GGA-PBEsol predicts that Zr4Ag3Pd5Sn4 (P-43m) has a formation energy of -0.5 eV per atom. MACE-MPA-0 (machine-learned potential) gives La3Ir (Pnma) a volume of 32 Å³ per atom. WC predicts that rubidium aluminate(110) (I-42d) (7.9 Å thick film) has an ionization energy of 4.5 eV. GGA-PBEsol predicts that a neutral tellurium vacancy (V_Te) (site 3 of 3) in Zn6S2SeTe3 (Cm) (supercell size: 36 atoms, reference: pure elements) has a formation energy of 2.6 eV.